DFT results

compound	space group	system	theory	theoretical band gap Eg [eV]
SnPt3S8	C2/m	-	rev-vdW-DF2	0.7
UAu2	Cmmm	biaxial ε∥ = +3%, (001) plane	r2SCAN-L	0.0
In2HfBr2I4	C2/m	biaxial ε∥ = -3%, (100) plane	PBEsol	1.6
La2ScTe	Cmme	-	HSE06	0.0
SrCaMg4Al4N8	P1	+2.25% biaxial strain in the (001) plane, other dimensions held	vdW-DF2	2.1
TaNbO5	Pm	biaxial ε∥ = +0.8%, (001) plane	PBEsol	1.6
Mg2In3MnS8	R-3m	at 1.5 GPa	PBEsol+SOC	0.0
TiCo6Al6	Immm	biaxial ε∥ = +2%, (001) plane	PBEsol+DMFT	0.0